Computed values

Compound & System & Method & Remark & Core-level C 1s binding-energy shift (relative to C bonded to 3 H and Al in gaseous AlMe3) [eV] & Initial-state part of the C 1s shift (relative to C bonded to 3 H and Al in gaseous AlMe3) [eV] & Final-state (screening) part of the C 1s shift (relative to C bonded to 3 H and Al in gaseous AlMe3) [eV] \\
\hline
(1$\bar{1}$02) face of alpha-phase Al$_2$O$_3$, hydroxylated to 4.1 terminally bound and 4.1 bridge-bonded OH per nm² & C atom (in C2H6Al; bonded to 3 H and Al, and to Al of the surface) of reacted AlMe3 (split into C2H6Al (on Al and O) and CH3 (on Al)), surface coverage 0.82 nm⁻² & r²SCAN ΔSCF on r²SCAN+rVV10 geometries & not checked against measurements; other products may be lower & -0.66 & 0.55 & -1.21 \\